Task: estimate the r2SCAN+U result for LaCr4Am3O12 (lanthanum chromium americium oxide) (Pm, #6).
Answer: mh* along b 2.1 m0, valence-band hole effective mass at an angle of 5° to c 8.9 m0 and effective hole mass along a direction tilted 5° from the normal to the b–c plane 10 m0

Q: What does r2SCAN+rVV10 give for FrAgPaSe3 (francium silver protactinium selenide) (Cmcm, #63)?
A: The volume is 31.2 Å³ per atom.

Task: estimate the r2SCAN+U result for Na3Ni5O10 (sodium nickel oxide) (P-1, #2).
Answer: largest sphere-integrated spin magnetic moment 0.96 Bohr magnetons

Task: estimate the r2SCAN result for La3RhGa3Si2 (lanthanum rhodium gallium silicide) (P-62m, #189).
Answer: rigidity modulus 40.9 GPa, elastic modulus (E) 104 GPa, Poisson's coefficient ν 0.28, theoretical density 6.60 g/cc, bulk modulus −V(∂P/∂V) 75.8 GPa and elastic anisotropy index Aᵁ 1.1